Simulation summary

[SevenNet-0 (machine-learned potential)] YNi₃Si₂ (No. 194), neutral missing Si atom, vs. pure elements, 36 atoms/cell: defect formation energy = 2.09 eV
[LDA] Ti₃TaGe₂Si₆ (No. 21), neutral Ta-on-Ti antisite defect (next to 4 Ge and 6 Si), vs. pure elements, 48 atoms/cell (remark: doubtful: it includes the strain energy of another functional's geometry): defect formation energy = 0.42 eV